Formula; Case; Method; Remark; ¹⁷O C_Q [MHz]; Asymmetry ηQ of the quadrupole coupling tensor
In2O3 (amorphous); O atom (bonded to 3 In at 2.06 to 2.12 Å) (the lower in coupling of 2 such), defect-free, quenched sample 6; r2SCAN; "such values missed their lab check; a learned potential made the glass"; 4.97; 0.65